crystal, space group, method, result
BaPt₂Zn₃, No. 191, r²SCAN, average volume of barium atoms by Bader partitioning 25.5 Å3; average volume of platinum atoms by Bader partitioning 23.3 Å3; average volume of zinc atoms by Bader partitioning 15.1 Å3
CeAuZn, No. 62, r²SCAN, stiffness matrix element C11 74.7 GPa; stiffness matrix element C12 54.3 GPa; stiffness matrix element C13 55.6 GPa; stiffness matrix element C22 140 GPa; stiffness matrix element C23 72.5 GPa; stiffness matrix element C33 122 GPa
Nb₂PTe₂, No. 166, r²SCAN+rVV10, Nb-4d N(E_F) per eV per Nb atom 0.71; P-3p N(E_F) per eV per P atom 0.073; Te-5s N(E_F) per eV per Te atom 0.003; Te-5p N(E_F) per eV per Te atom 0.24
AcCd3P3, P63/mmc, r²SCAN+rVV10, E(VB) − E(VB−1) 0.00 eV
SrPd9Ga2, I41/amd, r²SCAN, plasma energy ħω_p 3.86 eV; rms Fermi velocity ⟨v_F²⟩^(1/2) 4.74 ×10⁵ m/s; resistivity–mean free path product (ρλ) 17.0 ×10⁻¹⁶ Ω m²; lowest plasma frequency ω_p 3.51 eV; ħω_p (max) 4.02 eV; ρ_0λ along the best axis 16.0 ×10⁻¹⁶ Ω m²
CaAg₄Ga₂, No. 136, r²SCAN, ratio of absorption cross-section to particle volume for a small sphere suspended in water at wavelengths of 400 to 700 nm 22 μm²/μm³; ratio of absorption cross-section to particle volume for a small sphere suspended in water at wavelengths of 700 to 1350 nm 3.8 μm²/μm³
Zr₅RuSb₂, No. 140, r²SCAN, interband ε_2 at 3 eV 15; interband ε_2 at 5 eV 11
Ba₂NiH₄, No. 15, r²SCAN, electron effective mass 1.20 m₀
Ba₂CrO₅, No. 12, r²SCAN, V/N 18.1 Å^3/atom
quadruple perovskite YCu₃Co₄O₁₂, -, r²SCAN+U, density of states effective mass for electrons 5.1 m₀; electron effective density of states (Nc) at 300 K 2.9e+20 cm⁻³; spacing of the two lowest CBs 0.00 eV; effective mass (holes) 5.4 m₀; hole density-of-states effective mass 14 m₀; effective density of states in the valence band at 300 K 1.4e+21 cm⁻³
full-Heusler Pd₂MnSn, -, r²SCAN, ratio of absorption cross-section to particle volume for a small sphere suspended in water at wavelengths of 400 to 700 nm 25 μm²/μm³; ratio of absorption cross-section to particle volume for a small sphere suspended in water at wavelengths of 700 to 1350 nm 7.2 μm²/μm³
CaCu₂Sb₂, No. 129, r²SCAN, mass per unit volume 6.34 g cm⁻³